Calculated properties

HSE06 on r²SCAN geometries gives an O atom (neighbours Zn at 1.95 Å (which has 4 O), In at 2.10 Å (5 O), In at 2.20 Å (6 O); H at 2.30 Å; 2.3 Å from the defect) at interstitial H (charge 0; as H on metal; nearest metals Zn at 1.8 Å, Zn at 2.0 Å, In at 2.3 Å, Ga at 2.7 Å and Ga at 3.1 Å) in amorphous InGaZnO₄ generated with a cooling rate of 270 K/ps (remark: a learned potential made the glass; this form is never the stable one in HSE06) a s-orbital spin population in the atom's PAW sphere of 0.006 electrons and a p contribution to the atom's net spin in its projector augmented-wave (PAW) sphere of 0.199 electrons.